Formula	Symmetry	System	Theory	Remark	Surface energy [J/m²]
Zr2Pd4ZnAl	P-3m1	(10-10) surface, 3.7 Å film	DFT (PBEsol)	-	2.25
CaCu2GeS4	I-42m	(100) surface, 8.7 Å film	r²SCAN+rVV10	-	0.83
Rb2TiBr4I2	C2/m, monoclinic	(001) surface plane, 12.4 Å film	PET-OMAD-S (machine-learned potential)	-	0.05
HfMnIrRh	F-43m, cubic	(110) surface plane, 6.6 Å film	HISS	doubtful: it includes the strain energy of another functional's geometry	2.36
Pt7Ag5	C2/m, monoclinic	(001) surface plane, 13.7 Å film	DFT (PBEsol)	-	1.50
TiAgAl2	I-4m2, tetragonal	(100) surface plane, 3.9 Å film	EAM (force field)	-	1.10
BaMgAsH	P4/nmm, tetragonal	(101) surface plane, 11.9 Å film	DFT-LDA	-	0.80
TaIr	Pmma, orthorhombic	(100) surface plane, 6.9 Å film	r²SCAN+SOC	-	2.62
Ti3Rh4Au	R-3m, rhombohedral	(10-10) surface plane, 3.8 Å film	HISS	doubtful: it includes the strain energy of another functional's geometry	2.19
Li4SrBi2	R-3m, rhombohedral	(11-20) surface plane, 7.2 Å film	HSE06 hybrid DFT	-	0.65
BaAuO2	P63/mmc, hexagonal	(11-20) surface plane, 6.3 Å film	r2SCAN meta-GGA	-	0.43
FeNi2	I4/mmm, tetragonal	(110) surface plane, 3.5 Å film	PET-OMat-S (machine-learned potential)	-	2.41